First-principles data

According to DFT-PBEsol, HfAl2F8 (space group C2/m) (remark: doubtful) has a mean electron mass of 5.39 m_e.
According to rev-vdW-DF2, monoclinic ZrVSe4 (space group P2/m) has a net moment of 0.18 μB/atom.
According to r2SCAN+D3(BJ), trigonal Ti4S5Se2Te (space group P3m1) (using the Mo4S5Se2Te cell parameters) has a mean distance to the nearest neighbour of 2.461 Å and a mean distance from the Ti site to its 6 nearest neighbours of 2.484 Å.
At the DFT-PBEsol level, orthorhombic Sr4Au3Sn (space group Pmm2) shows an energy of formation of -0.68 eV/atom.